First-principles data

clean InP(110), etch step (*F)(*P)(*PF)2InF2 → the surface without it + InF3(g) (InF3 leaving; once the site has reacted with 3 F2), 1.47 nm² cell by r²SCAN+rVV10 (remark: other bonds change too) → zero-point correction to the reaction energy (to the separated products) -0.04 eV
SiC (4H polytype, (0001) surface, each top Si singly H-terminated), etch step (*C)3Si• + F2(g) → (*C)3SiF + F(g) (the dangling bond taking F from F2), 0.98 nm² cell by HSE06-D3(BJ)//r²SCAN+rVV10 (remark: on the hexagonally stacked one of this polytype's two terraces) → calculated gap of the thin slab with its surface states (before the step) 2.21 eV, highest occupied level of the slab (before the step, relative to vacuum) -5.63 eV, lowest unoccupied level of the slab (before the step, relative to vacuum) -3.42 eV
O interstitial in amorphous In-Ga-O (In:Ga = 1:5), at a site where it rests at charge 0 as a peroxide ion, with O bonded to Ga at 1.87 Å, Ga at 2.12 Å, and O bonded to Ga at 1.89 Å by r2SCAN (remark: a learned potential made the glass; not checked against measurements, and a related check on crystals missed; a single hole may be bound too weakly; one site in one model; includes a lasting rearrangement of the glass) → effective correlation energy U -0.06 eV
rutile SnO2 (space group No. 136), pair made of Ga at the Sn position and Nb at the Sn position, charge +1, spin 1/2, about Cs symmetry, nucleus: O with 1 Ga at 1.96 Å and 2 Sn at 2.09 to 2.10 Å, 2.78 Å from the atom with the most spin, mean of 2 alike by DD-PBE0 on HSE06 geometries → isotropic ¹⁷O hyperfine coupling a -3.39 MHz, axial ¹⁷O hyperfine coupling b (A∥ = a + 2b) -4.92 MHz, quadrupole coupling eQVzz/h of ¹⁷O 6.74 MHz, net spin on the atom (in its Voronoi cell) 0.025 electrons